α-quartz SiO2, fluorine interstitial defect neighboring a sulfur dopant on an oxygen site, charge -1, atom: S with 2 Si at 2.03 to 2.30 Å, part of the defect by HSE06 ΔSCF on r2SCAN geometries (remark: such values missed their lab check, which had only other elements) => S 2p core-level binding energy shift relative to substitutional S on the O site in charge state 0 -2.23 eV
2H-MoS2 in P63/mmc, C on S's site next to C on S's site, 2H polytype, at the measured lattice, charge -2, atom: S with 3 Mo at 2.39 to 2.42 Å, 3.2 Å from the defect by PBEsol ΔSCF on r2SCAN geometries (remark: such values missed their lab check, which had only other elements) => S 2p binding energy shift with respect to the pristine bulk -0.90 eV